* CH3CH2OH on CO-precovered Ru(0001) (9.8 CO/nm²), surface cell area 1.02 nm²: r²SCAN+rVV10//rev-vdW-DF2 (remark: the same calculation in rev-vdW-DF2 missed its lab check on clean surfaces) energy of adsorption (negative = exothermic) -1.26 eV, ΔΔE_ads vs. clean surface (positive = weaker binding) -0.25 eV